Calculated properties

We ran LAK on interstitial O in a stack of monoclinic HfO2(010) sandwiched between TiN(001) electrodes (separation of 2.1 Å from the electrode's top atomic plane facing interface 1, areal concentration 9.4×10¹³ cm⁻²) (remark: one site in one model; the defect moves or rebonds away from this site; includes another atom's leaving its site; includes a wider rearrangement of the stack; not checked against measurements) and found that its formation energy with the electron reservoir at the electrode Fermi level and O2 molecules as the atomic reservoir is -6.54 eV.
When a Ga atom (bonded to 4 O; to 5 O without the defect; 2.25 Å from the defect) at an O vacancy holding one H (charge -1; as H on metal; the missing O was bonded to 4 Ga; nearest metals Ga at 1.7 Å, Ga at 2.0 Å, Ga at 2.2 Å, Ga at 2.2 Å and Ga at 3.3 Å) in non-crystalline In-Ga oxide of metal composition In:Ga = 1:2 is calculated with r²SCAN (remark: such values missed their lab check; a learned potential made the glass; it may ionize in a larger cell; metals trap two of the electrons, and in HSE06 such forms are almost never as stable as charge +1), the C_Q (e²qQ/h) of ⁷¹Ga is 19.4 MHz and the ηQ is 0.56.
We ran optB88-vdW//r2SCAN+rVV10 on bis(cyclopentadienyl)cobalt adsorbed on bare W(110) (1.13 nm² cell) (remark: not checked against measurements; the adsorbed molecule has a nearly broken bond) and found that its energy change on adsorption of the intact molecule (negative if bound) is -3.64 eV.
We ran r²SCAN on silicon-on-platinum-site plus platinum monovacancy pair in Pt2Si (I4/mmm) (remark: not checked against measurements; a lower path may exist) and found that its ΔVm (c axis) is 5.0 Å³, its Vineyard attempt frequency along c is 2.0 THz and its absolute value of the imaginary vibrational frequency at the transition state for the jump along the c axis is 1.8 THz.
We ran HSE06 on an O vacancy with added NH near the a-Al2O3/a-InGaZnO4 interface (6.4 Å into the a-InGaZnO4 from interface 1) (remark: one site in one model; a metastable level; the glass itself may hold the carrier; the passivant doesn't stay bonded at the defect; includes a wider rearrangement of the stack; this method missed its lab check) and found that its Fermi level above the amorphous InGaZnO4 VBM at which charge states +4 and +3 have equal formation energy is 2.29 eV and its Fermi level above the amorphous InGaZnO4 VBM at which charge states +3 and +2 have equal formation energy is 2.35 eV.
We ran r²SCAN on an O-for-C substitution paired with a S-for-C substitution in 4H-SiC (4H polytype, charge +1, C1 symmetry, atom: the defect's O, with 3 Si as neighbours) (remark: a nearby empty level may soften the modes too much; may depend on the cell's size and k-points) and found that its largest eigenvalue of the on-site force-constant matrix (all other atoms held fixed) is 16.3 eV/Å², its second-largest eigenvalue of the single-atom Hessian (all other atoms frozen) is 13.2 eV/Å² and its smallest eigenvalue of the on-site force-constant matrix with all other atoms held fixed is 6.64 eV/Å².
We ran r2SCAN on PBEsol geometries on randomly placed Al vacancies in Ni2Al3 (P-3m1) (3.0 per 100 lattice sites, or 5% of the Al sites) and found that its density of states at the Fermi level is 0.29 states/(eV atom).
We ran r2SCAN+rVV10 on the reaction Si-C + HF → Si-F + H-C of one molecule with one Si-C bond in hydrogenated amorphous silicon carbonitride (a-SiCN:H, 39 at.% H, Si36N22C28H54 cell) (at one 1.89 Å bond picked for a low product, with the attacked Si bonded to 1 H, 1 N and 2 C, and the leaving C to 1 H and 3 Si at angles of 90°, 110° and 146° to the bond, in the product) (remark: the glass is a bond-switching model) and found that its internuclear distance r between the attacked silicon and the leaving carbon is 3.70 Å, its distance between the attacked Si and the F of the molecule is 1.62 Å, its r(F_mol···H_transferred) is 3.40 Å and its distance between the leaving C and the transferred H is 1.10 Å.
When the reaction B-O + NH3 → B-NH2 + H-O of one molecule with one B-O bond in amorphous Si30B8O72 (borosilicate glass, 4 B : 15 Si) (one representative 1.36 Å B–O bond in a 125° B–O–Si linkage, with 3 O ligands on the attacked B and 1 B and 1 Si on the leaving O) is calculated with r2SCAN+rVV10 (remark: barely checked against measurements; the glass is a bond-switching model; probably about 0.2 eV too low, to judge by coupled cluster on molecules), the transition-state energy relative to the gas-phase molecule and pristine glass is 0.79 eV and the activation energy relative to the molecule's lowest-energy state next to the bond is 1.69 eV.
When clean GaAs(110) with adsorbed HCl (coverage 0.74 per nm², reacted: split into Cl (on Ga) and H (on As), 1 Cl-H bond opened) is calculated with RPBE-D3//r2SCAN+rVV10 (remark: the same calculation in r2SCAN+rVV10 missed its lab check; other products may be lower), the E_ads for reactive adsorption from the gas phase (negative if exothermic) is -0.90 eV.
We ran rev-vdW-DF2 on SiH2* → SiH* + H* on the Si-terminated TaSi2(10-12) surface and found that its TS Si···H distance (bond cleavage) is 2.00 Å, its abs(ν_imag) at the TS, rigid slab is 387 cm-1, its net Bader charge of the adsorbate at the transition state is -0.43 e and its ZPVE correction to the forward barrier height is -0.05 eV.
When Al,Gd-codoped polar orthorhombic (Pca2_1) Hf0.5Zr0.5O2 with Al on 6.25% and Gd on 6.25% of the cation sites and compensating vacancies on 3.12% of the O sites (fully relaxed, one Hf14Zr14Al2Gd2O62 special quasirandom structure (SQS), single-domain, x_1 along the long axis and x_3 along P, with P referenced to fluorite) is calculated with r2SCAN+rVV10 (remark: not checked against measurements), the piezoelectric constant e31 is 0.29 C m⁻², the piezoelectric constant e32 is -1.73 C m⁻², the piezoelectric constant e15 is -0.18 C m⁻² and the piezoelectric constant e24 is 1.31 C m⁻².
When gaseous NbCl3 (name: niobium trichloride) is calculated with PBE0-D3(BJ)//ωB97X-D3(BJ) (remark: the singlet is spin-contaminated, so the true gap may differ much), the electronic energy of the singlet state with respect to the triplet state is 0.23 eV.
We ran r²SCAN on cobalt on a ruthenium site at an I1-type (0001) stacking fault in Ru (P63/mmc) (remark: not checked against measurements; the reference site may not be converged) and found that its E_seg at the site nearest the fault plane, negative for binding is -0.081 eV.
When an O atom (bonded to 2 In and 2 Zn at 2.01 to 2.28 Å) in amorphous In-Ga-Zn oxide (In:Ga:Zn = 3:1:2) (defect-free, quenched sample 7) is calculated with LAK on r2SCAN geometries (remark: such values missed their lab check; a learned potential made the glass), the oxygen-17 quadrupolar coupling C_Q is -1.50 MHz.
We ran r2SCAN+rVV10 on an N atom (bonded to 2 N, and to Ir of the surface) of intact adsorbed benzotriazole on Ir(111) with one fcc-bound O atom per four top-layer Ir atoms (2×2 periodicity) (adsorbed at an areal density of 0.98/nm²) and found that its minimum bond distance r_min(N–N) is 1.30 Å, its longest N–N bond length is 1.35 Å, its bond length between adsorbate N and surface Ir is 2.04 Å and its z coordinate relative to the highest non-hydrogen atom of the slab without adsorbate is 0.9 Å.